Calculated properties

| formula | case | functional | remark | result |
|---|---|---|---|---|
| HF-mediated hydrolytic cleavage of the Si–Cl bond of SiH$_3$-Cl in water | 1 M etchant, 3 more waters treated explicitly, associative channel | LC-ωPBE-D3(BJ)/SMD//B3LYP-D4 | this method missed its lab check | activation free energy at 25 °C (largest rise from the reactants or any earlier minimum) 32.1 kJ mol⁻¹; log10 of the pseudo-first-order Eyring rate constant per bond in s⁻¹ at 25 °C and 1 mol/L etchant 7.2 |
| hydroxylated monoclinic ZrO$_2$($\bar{1}$11) with 4.5 bridging OH nm⁻² | reaction C6H11* + H2 → C6H12 + H* at a full inhibitor layer of 3-hexyne (bound by hexyne + H* → C6H11*; 3.0 per nm²), 10 Pa gas pressure, 1.33 nm² cell | transition-state theory on ωB97M-V//r2SCAN+rVV10 | r2SCAN+rVV10 missed its lab check on layers' densities and losses; the adsorbed and transition states count from slightly different forms of the surface; the reference surface relaxed to a lower form; with estimated vibrations | base-10 logarithm of the unimolecular rate constant from the adsorbed state in s⁻¹ at 250 °C -16.7 |
| clean Rh(111) surface | C atom (in C4H4S; bonded to H, C and S, and to Rh of the surface) of reacted thiophene (rearranged), at a coverage of 1.01/nm² | r2SCAN ΔSCF on r2SCAN+rVV10 geometries | its lab check passed, but had no case like this; other products may be lower | C 1s binding energy (referenced to the Fermi level, calibrated to one measured line) 284.09 eV |
| a free-standing (111) film of 5 cation layers cut from monoclinic (P21/c) HfO2 | with 1 × (3 O replaced by 2 N) on each face per 49 Å² cell | one-shot HSE06 on r2SCAN+rVV10 orbitals and geometries | not checked against measurements; the k-mesh can miss a band edge | two-surface average ionization energy (IE) 6.75 eV; electron affinity χ (two-surface average) 1.99 eV; calculated band-gap energy (counting any surface states) 4.76 eV |